When benzaldehyde adsorbed on OH-terminated amorphous SiO2 (4.1 OH nm⁻²) (in-plane cell area 1.45 nm², pressure of the gas 10 Pa) is calculated with transition-state theory on ωB97M-V//r²SCAN+rVV10 (remark: not checked against measurements; one patch of a glass that a learned potential made; the slab has a lower form), the base-10 logarithm of the equilibrium fractional coverage of the intact adsorbate at 250 °C, without reactions is -2.6.